First-principles data

WMoSe2Te2 [P-6m2], neutral Se-on-W antisite, 24-atom cell, from the pure elements; rev-vdW-DF2; defect formation energy: 2.01 eV
MgZn2O3 [R3, no. 146], point defect v_O⁰ (site 4 of 4), relative to the pure elements, supercell of 24 atoms; PBE+D3(BJ) (remark: doubtful: it includes the strain energy of another functional's geometry); defect formation energy: 3.57 eV
K2WCl6 [Fm-3m, no. 225], point defect H_i⁰, relative to the pure elements, supercell of 36 atoms; PBEsol; defect formation energy: 2.81 eV
HfZrTi2O8 [I-4, no. 82], point defect v_O⁰ (site 2 of 2), relative to the pure elements, supercell of 24 atoms; PBE; defect formation energy: 5.46 eV
Si3C [P3m1], neutral O interstitial, 36-atom cell, Si-rich; PBEsol+D3(BJ) (remark: doubtful: it includes the strain energy of another functional's geometry); defect formation energy: -2.89 eV
HfTi3N4 [P4/mmm, no. 123], point defect v_Hf⁰, relative to the pure elements, supercell of 32 atoms; PBE (remark: doubtful: it includes the strain energy of another functional's geometry); defect formation energy: 3.24 eV
GeSi2C2Sn [Cm, no. 8], point defect v_Ge⁰, relative to the pure elements, supercell of 36 atoms; PBEsol; defect formation energy: 0.87 eV
GeSi3 [P-4m2], neutral Si vacancy (next to 4 Si), 64-atom cell, Si-rich; PBEsol; defect formation energy: 3.46 eV